compound, symmetry, system, method, remark, result
S5 Se1 Sn4, #12, T/K = 300, r²SCAN+rVV10, "metallic, and in good metals electrons carry most of the heat; the lattice part leaves out scattering by electrons, so may be too high", grain-interior phonon thermal conductivity parallel to a at 100 nm grain size 0.80 W/m-K; lattice thermal conductivity along the b axis within a single 100 nm grain 2.0 W/m-K; lattice thermal conductivity along the c axis within a single 100 nm grain 0.54 W/m-K
As2 Au1 Cu1 Na4, #12, T/K = 300, r2SCAN meta-GGA, -, cubic anharmonic force as a percentage of the harmonic force at classical thermal displacements 25; percentage of the inverse lifetime of heat-carrying phonons due to four-phonon collisions 12; 100 × κ_C/(κ_P + κ_C) 10
Ru2 Zr1, #194, -, r2SCAN meta-GGA, -, superconducting pairing gap 1.2 meV; relative spread of the superconducting gap 54 %; London length λ_L 94 nm; ξ 22 nm; electronic specific heat coefficient γ including electron-phonon enhancement 12 mJ/(K² mol of formula units); N(E_F) for both spins 0.93 per eV per atom
La3 N6 Nb2, #139, -, r2SCAN meta-GGA, -, one-dimensional r.m.s. amplitude of vibration of lanthanum atoms at 0 K 0.034 angstrom; one-dimensional r.m.s. amplitude of vibration of niobium atoms at 0 K 0.031 angstrom; one-dimensional r.m.s. amplitude of vibration of nitrogen atoms at 0 K 0.063 angstrom
Gd2 O1 S2, #14, -, r2SCAN meta-GGA, -, phonon free energy at 50 K 40 meV atom⁻¹; phonon free energy at 100 K 37 meV atom⁻¹; phonon free energy at 200 K 21 meV atom⁻¹; phonon free energy at 298 K -5 meV atom⁻¹; phonon free energy at 600 K -125 meV atom⁻¹; phonon free energy at 1000 K -342 meV atom⁻¹
B2 Fe3 O6, #58, -, r²SCAN+U, without LO-TO splitting, maximum zone-center phonon frequency (no LO-TO splitting) 1286 cm-1
Ba1 Bi1 N1 O5, #8, -, r2SCAN meta-GGA, signs depend on the cell's orientation, nonlinear optical coefficient d32 -2.81 pm/V; nonlinear optical coefficient d11 2.76 pm/V; nonlinear optical coefficient d12 2.43 pm/V; nonlinear optical coefficient d13 -0.65 pm/V; nonlinear optical coefficient d33 -0.65 pm/V; nonlinear optical coefficient d31 -0.38 pm/V
Hg2 Mg3 Se5, #119, -, r²SCAN with spin–orbit coupling, "The undoped crystal's own electrons and holes change the coefficient by 10 μV/K or more up to 10¹⁸ per cm³ at 900 K, and the second set's often at heavier doping and lower temperature too. Those values hang on the gap, and on giving electrons and holes the same relaxation time. r2SCAN usually makes a gap too narrow. HSE06 gives these bands a gap of 1.35 eV", intrinsic electron or hole concentration at 600 K 3e+15 per cm³; intrinsic electron or hole concentration at 900 K 1.2e+17 per cm³
As3 Ge2 Hg2 P1, #5, T/K = 600, r²SCAN+rVV10, -, cubic anharmonic force as a percentage of the harmonic force at classical thermal displacements 27; percentage of the inverse lifetime of heat-carrying phonons due to four-phonon collisions 41; 100 × κ_C/(κ_P + κ_C) 20
Cd1 Sb2, #33, -, r²SCAN+rVV10, without LO-TO splitting, maximum zone-center phonon frequency (no LO-TO splitting) 185 cm-1
Sm4O4Se3, Amm2, -, r2SCAN meta-GGA, -, "maximum e_33 over all directions 1.11 C/m2; absolute hydrostatic piezoelectric constant d_h 0.5 pC/N; maximum g_33 over all directions 188 mV m/N; square of the maximum thickness-mode electromechanical coupling factor 4.2 %; max. thickness-shear k² 41.6 %; maximum effective transverse piezoelectric coefficient e_31,f 2.78 C/m2"
AgZnInTe3, Cm, at 300 K, r²SCAN+rVV10, -, 50% thermal conductivity accumulation frequency 22 cm-1; 90% thermal conductivity accumulation frequency 62 cm-1
Co1 Cs2 O3, #64, -, r²SCAN+U, -, phonon cut-off frequency ν_max 723 cm-1; highest LO phonon frequency at Γ 723 cm-1; average phonon frequency 244 cm-1; Debye temp. (from avg. phonon frequency) 469 K; largest gap in the phonon spectrum 229 cm-1; phonon zero-point energy E_ZP 45.4 meV atom⁻¹
stannum indium sulfide, #160, p-type conduction, HSE06 with spin–orbit coupling, -, maximum power factor per unit relaxation time (PF/τ) at 300 K 25 ×10¹⁰ W/(m K² s); maximum power factor per unit relaxation time (PF/τ) at 600 K 34 ×10¹⁰ W/(m K² s); maximum power factor per unit relaxation time (PF/τ) at 900 K 43 ×10¹⁰ W/(m K² s)
La-1111, #129, T/K = 300, r2SCAN meta-GGA, -, cubic anharmonic force as a percentage of the harmonic force at classical thermal displacements 17; percentage of the inverse lifetime of heat-carrying phonons due to four-phonon collisions 13; 100 × κ_C/(κ_P + κ_C) 1
B5 Li1 O10 Pb2, #11, -, r2SCAN meta-GGA, -, ion-clamped dielectric constant 3.39; ionic dielectric constant 19.7; RI 1.84; birefringence Δn 0.042; normal-incidence reflectance below the band gap 0.088; electronic polarizability 21.6 Å³ per formula unit